With DFT (r2SCAN), we obtain for α-SrGeO₃ an elastic stiffness constant C46 of 0.6 GPa.

With DFT (r2SCAN), we obtain for Mg₂Cu₂Al₃ in C2/m, monoclinic an elastic stiffness constant C46 of 7.3 GPa.

Calculations on Li₇Nb₁₂O₂₄ in P1̄, triclinic with DFT (r2SCAN) yield an elastic stiffness constant C45 of -0.1 GPa, an elastic stiffness constant C46 of 0.3 GPa and an elastic stiffness constant C56 of 0.0 GPa.

With DFT (r2SCAN), we obtain for CaPdGa₄ in Cmcm, orthorhombic an elastic stiffness constant C44 of 37.6 GPa, an elastic stiffness constant C55 of 48.8 GPa and an elastic stiffness constant C66 of 30.3 GPa.

With DFT (r2SCAN), we obtain for Nb₁₄PtGa in Cmmm, orthorhombic an elastic stiffness constant C44 of 61.1 GPa, an elastic stiffness constant C55 of 35.4 GPa and an elastic stiffness constant C66 of 41.6 GPa.

With r2SCAN+rVV10, we obtain for Sn₂O(C₄O₄)·H₂O in C2/m, monoclinic an elastic stiffness constant C11 of 35.7 GPa, an elastic stiffness constant C12 of 7.9 GPa, an elastic stiffness constant C13 of 13.7 GPa, an elastic stiffness constant C22 of 118 GPa, an elastic stiffness constant C23 of 48.7 GPa and an elastic stiffness constant C33 of 101 GPa.

With r2SCAN+rVV10, we obtain for K₂LiAlBi₂ in Ibam, orthorhombic an elastic stiffness constant C11 of 46.2 GPa, an elastic stiffness constant C12 of 14.6 GPa, an elastic stiffness constant C13 of 8.1 GPa, an elastic stiffness constant C22 of 34.9 GPa, an elastic stiffness constant C23 of 12.8 GPa and an elastic stiffness constant C33 of 46.6 GPa.

With r2SCAN+U+rVV10, we obtain for V₃OF₁₁ in Pc, monoclinic an elastic stiffness constant C44 of 60.4 GPa, an elastic stiffness constant C55 of 15.7 GPa, an elastic stiffness constant C66 of 16.2 GPa, an elastic stiffness constant C15 of 0.5 GPa, an elastic stiffness constant C25 of 3.3 GPa and an elastic stiffness constant C35 of -8.3 GPa.

Calculations on Y₃ZrN₄ in Cmmm, orthorhombic with DFT (r2SCAN) yield an elastic stiffness constant C11 of 378 GPa, an elastic stiffness constant C12 of 94.5 GPa, an elastic stiffness constant C13 of 105 GPa, an elastic stiffness constant C22 of 400 GPa, an elastic stiffness constant C23 of 91.7 GPa and an elastic stiffness constant C33 of 377 GPa.

With DFT (r2SCAN), we obtain for EuPdIn in Pnma, orthorhombic an elastic stiffness constant C11 of 90.2 GPa, an elastic stiffness constant C12 of 52.8 GPa, an elastic stiffness constant C13 of 41.6 GPa, an elastic stiffness constant C22 of 89.4 GPa, an elastic stiffness constant C23 of 67.9 GPa and an elastic stiffness constant C33 of 102 GPa.

With DFT (r2SCAN), we obtain for VMnNiIr in Pmmm, orthorhombic an elastic stiffness constant C11 of 266 GPa, an elastic stiffness constant C12 of 179 GPa, an elastic stiffness constant C13 of 146 GPa, an elastic stiffness constant C22 of 319 GPa, an elastic stiffness constant C23 of 159 GPa and an elastic stiffness constant C33 of 244 GPa.

Calculations on Pd₃Ag₂Zn in Cmmm, orthorhombic with DFT (r2SCAN) yield an elastic stiffness constant C44 of 80.0 GPa, an elastic stiffness constant C55 of 82.1 GPa and an elastic stiffness constant C66 of 17.6 GPa.

Calculations on Sr₂CaPd₄Ge₃ in P4̄m2, tetragonal with DFT (r2SCAN) yield an elastic stiffness constant C11 of 112 GPa, an elastic stiffness constant C12 of 51.7 GPa, an elastic stiffness constant C13 of 64.9 GPa, an elastic stiffness constant C33 of 108 GPa, an elastic stiffness constant C44 of 25.9 GPa and an elastic stiffness constant C66 of 28.9 GPa.

Calculations on YTeO3(NO3) in Cmce with r2SCAN+rVV10 yield an elastic stiffness constant C11 of 172 GPa, an elastic stiffness constant C12 of 7.6 GPa, an elastic stiffness constant C13 of 26.0 GPa, an elastic stiffness constant C22 of 48.8 GPa, an elastic stiffness constant C23 of 20.9 GPa and an elastic stiffness constant C33 of 72.7 GPa.

With DFT (r2SCAN), we obtain for Fe₆Ga₂Al in C2/m, monoclinic an elastic stiffness constant C11 of 280 GPa, an elastic stiffness constant C12 of 74.6 GPa, an elastic stiffness constant C13 of 109 GPa, an elastic stiffness constant C22 of 307 GPa, an elastic stiffness constant C23 of 73.2 GPa and an elastic stiffness constant C33 of 306 GPa.

With r2SCAN+rVV10, we obtain for C₁₄H₁₀CuN₆O₄ in Cc, monoclinic an elastic stiffness constant C46 of -2.4 GPa.

Calculations on Zr₂Ru₃Si₄ in C2/c, monoclinic with DFT (r2SCAN) yield an elastic stiffness constant C44 of 111 GPa, an elastic stiffness constant C55 of 107 GPa, an elastic stiffness constant C66 of 96.0 GPa, an elastic stiffness constant C15 of 10.9 GPa, an elastic stiffness constant C25 of 5.2 GPa and an elastic stiffness constant C35 of 2.0 GPa.

Calculations on Sr14Sn3As12 in R3 with r2SCAN+rVV10 yield an elastic stiffness constant C15 of 0.7 GPa.

Calculations on C12H20CoN2O12 in P-1 with r2SCAN+U+rVV10 yield an elastic stiffness constant C45 of -6.6 GPa, an elastic stiffness constant C46 of 3.6 GPa and an elastic stiffness constant C56 of -0.8 GPa.

With DFT (r2SCAN), we obtain for V₃Co₂₀B₆ in Fm3̄m, cubic an elastic stiffness constant C11 of 378 GPa, an elastic stiffness constant C12 of 170 GPa and an elastic stiffness constant C44 of 126 GPa.

With DFT (r2SCAN), we obtain for Mg8PtAg2 in C2/m an elastic stiffness constant C11 of 82.7 GPa, an elastic stiffness constant C12 of 21.2 GPa, an elastic stiffness constant C13 of 36.8 GPa, an elastic stiffness constant C22 of 109 GPa, an elastic stiffness constant C23 of 44.3 GPa and an elastic stiffness constant C33 of 99.4 GPa.

Calculations on Mg₂Ir₃Al₉ in Cmcm, orthorhombic with DFT (r2SCAN) yield an elastic stiffness constant C11 of 225 GPa, an elastic stiffness constant C12 of 112 GPa, an elastic stiffness constant C13 of 69.8 GPa, an elastic stiffness constant C22 of 227 GPa, an elastic stiffness constant C23 of 76.2 GPa and an elastic stiffness constant C33 of 187 GPa.

With r2SCAN+U, we obtain for Co₂TiO₄ in Imma, orthorhombic an elastic stiffness constant C44 of 78.6 GPa, an elastic stiffness constant C55 of 73.7 GPa and an elastic stiffness constant C66 of 39.2 GPa.

Calculations on La₆Zn₅In in Cmmm, orthorhombic with DFT (r2SCAN) yield an elastic stiffness constant C44 of 34.8 GPa, an elastic stiffness constant C55 of 35.7 GPa and an elastic stiffness constant C66 of 10.7 GPa.